DFT results

Within r2SCAN+rVV10, a rearranged form of amorphous SiO2 with OH, after adsorbing 0.7 HF per nm² (1.45 nm² cell) (remark: a rebuilt layer, which a real surface needn't reach; one patch of a glass that a learned potential made) is found to have a mean net atomic charge (Bader) of added H with 1 O neighbors of 0.64 e and a mean length of the H-O bonds formed by added H with O coordination number 1 of 0.972 Å. A top Zr atom (originally bonded to 6 F) carrying 1 Br (the surface has 1 F fewer) on (100) crystal plane of beta-phase ZrF4, as a surface (1.54 nm^2 surface supercell) was studied in r2SCAN+rVV10, where its Bader charge q of the zirconium atom equals 2.75 e, its Zr atom outward displacement equals 0.00 Å, its bond length from the Zr atom to its nearest bonded surface atom equals 2.01 Å and its number of unbroken bonds between the Zr atom and the surface equals 5. Within r²SCAN, an O atom (bonded to 1 In, 1 Ga and 1 Zn; 3.06 Å from the defect) at an O vacancy holding one H (charge -1; as H on metal; the missing O was bonded to 2 Ga and 2 Zn; nearest metals Ga at 1.8 Å, Zn at 2.5 Å, Ga at 2.9 Å, In at 3.3 Å and Zn at 3.5 Å) in reduced-density amorphous InGaZnO4 (ρ = 5.24 g cm⁻³) (remark: not checked against measurements; a learned potential made the glass; it may ionize in a larger cell; metals trap two of the electrons, and in HSE06 such forms are almost never as stable as charge +1; includes a lasting rearrangement of the glass; without the cell's charged background, about 0.2 eV higher per unit of positive charge; with the core hole its sign may differ) is found to have an O 1s XPS binding energy shift (initial-state approximation) referenced to the mean of all O sites in the defect-free film of 0.19 eV and an initial-state contribution to the O 1s binding energy shift, referenced to the same atom with no defect present of -0.06 eV. the gas-phase reaction AlMe2(SiCl3) → AlMe2 + SiCl3 was studied in CCSD(T)//PBE0-D3(BJ) (remark: not checked against measurements), where its enthalpy of bond dissociation at 298 K equals 311.0 kJ/mol. The point defect V_Zr in monoclinic zirconium(IV) oxide (charge -3, spin 1/2, about C1 symmetry, nucleus: Zr with 7 O at 1.92 to 2.32 Å, 2.12 Å from the atom with the most spin) was studied in HSE06 (remark: this charge is never the stable one; the isotropic part lacks core polarization), where its axial hyperfine parameter b of ⁹¹Zr (defined by A∥ = a + 2b) equals -1.40 MHz. Within PBEsol, polar orthorhombic (Pca21) Hf0.5Zr0.5O2 with Y on 6.25% of the cation sites, compensating vacancies on 1.56% of the O sites and uncompensated vacancies on 3.12% of the O sites (stress-free, one quasi-random Hf15Zr15Y2O61 cell, single domain, axis 1 the long one and 3 along the polarization as counted from fluorite) (remark: not checked against measurements) is found to have an elastic modulus C11 of 345 GPa, an elastic modulus C22 of 355 GPa, an elastic modulus C33 of 342 GPa, an elastic modulus C23 of 122 GPa, an elastic modulus C13 of 114 GPa and an elastic modulus C12 of 143 GPa. Cu diffusing by the vacancy mechanism in TiB2 (titanium diboride) (space group P6/mmm, No. 191) (substitutional on the Ti site, paired with V_Ti) was studied in HSE06 on r2SCAN geometries (remark: not checked against measurements; an upper bound; a hybrid on so coarse a k-mesh is unreliable in a metal; activation energies built on it missed their lab check), where its migration energy in the (001) plane equals 4.78 eV. Within scalar-relativistic r2SCAN, an isolated neutral Si–Ca atom pair (screened-to-unscreened ratio of the internuclear potential, for the lowest state found) (remark: not checked against measurements) is found to have a screening function of the repulsive pair potential at 1 Å of 0.0199, a screening function of the repulsive pair potential at 1.1 Å of 0.0140, a screening function of the repulsive pair potential at 1.2 Å of 0.00988, a screening function of the repulsive pair potential at 1.3 Å of 0.00696, a screening function of the repulsive pair potential at 1.4 Å of 0.00494 and a screening function of the repulsive pair potential at 1.5 Å of 0.00352.